Computed values

With r2SCAN, we obtain for rhombohedral yttrium indate (No. 148) a bulk modulus of 160 GPa.
With r2SCAN, we obtain for monoclinic Ca₂AgO₃ (No. 12) a bulk modulus of 108 GPa.
With r2SCAN+rVV10, we obtain for monoclinic Ba₈Bi₄O₃ (No. 5) a bulk modulus of 19 GPa.
With r2SCAN, we obtain for tetragonal YPd₂In₄ (No. 123) a bulk modulus of 86 GPa.
With r2SCAN+U, we obtain for triclinic Cu₃Mo₂O₈(OH)₂ (No. 2) a bulk modulus of 40 GPa.
Calculations on MoCl3 (P63/mcm) with r2SCAN+U+rVV10 yield a bulk modulus of 15 GPa.
Calculations on orthorhombic ErZn₂ (No. 74) with r2SCAN yield a bulk modulus of 78 GPa.
Calculations on Chevrel-phase Mo₃S₄ with r2SCAN yield a bulk modulus of 70 GPa.
With r2SCAN, we obtain for monoclinic Sc₆As₅Se (No. 12) a bulk modulus of 92 GPa.
Calculations on Ca3Pd2Bi3 (Cmcm) with r2SCAN yield a bulk modulus of 55 GPa.
With PBEsol, we obtain for orthorhombic TiV₂C (No. 63) a bulk modulus of 230 GPa.
With r2SCAN, we obtain for cubic hafnium monophosphide (No. 225) a bulk modulus of 152 GPa.
With r2SCAN+rVV10, we obtain for monoclinic Cd₃Te₂Se (No. 9) a bulk modulus of 46 GPa.
With r2SCAN, we obtain for rhombohedral Zr₈N₅ (No. 166) a bulk modulus of 186 GPa.
Calculations on orthorhombic AgPS (No. 62) with r2SCAN+D4 yield a bulk modulus of 64 GPa.
Calculations on rhombohedral CuGeAsS (No. 160) with r2SCAN yield a bulk modulus of 76 GPa.